monoclinic HfO2 (P21/c, monoclinic), Sn substitutional on Hf, charge -1, spin 1/2, about C1 symmetry, nucleus: O with 3 Hf at 2.11 to 2.20 Å and 1 Sn at 2.37 Å, 2.37 Å from the atom with the most spin by HSE06 (remark: this charge is never the stable one) -> atomic p spin population ρp (PAW sphere) 0.036 electrons
alpha-quartz O2Si (P3221, trigonal), complex of a B substitutional on Si and a C substitutional on O, charge 0, spin 1/2, about C1 symmetry, nucleus: O with 2 Si at 1.61 to 1.62 Å, 2.79 Å from the atom with the most spin by HSE06 -> atomic p spin population ρp (PAW sphere) 0.010 electrons